In2Al4P3Sb3 in P3m1; PBEsol+D3(BJ); computed Eg: 0.00 eV
Ti3Au in P4/mmm, on the lattice of Ti3Cu; HSE06; computed Eg: 0.00 eV; vs experimental value: unstrained Ti3Au (A15, Pm-3n): band gap = 0 eV (a metal, no gap)
CsIS2O in Cm; PBEsol; computed Eg: 0.79 eV
ScAgTe2 in P-421m; r²SCAN+D3(BJ)-ATM; computed Eg: 0.57 eV
AgIn3As2S2 in P-4m2; HSE06; computed Eg: 0.67 eV
ordered Si0.5Ge0.5 in P-6m2; GW (G₀W₀@HSE06); computed Eg: 1.10 eV; vs experimental value: Si0.5Ge0.5 (alloy, amorphous): optical gap = 1.45 eV (film, hydrogenated a-Si,Ge:H, about 50 at.% Ge, glow discharge, Tauc plot)
β-MoSi2 in P6222; evGW@r²SCAN; computed Eg: 0.15 eV
BaSrGa4O8 in P-31m, constrained to the BaSrAl4O8 lattice; HSE06; computed Eg: 4.92 eV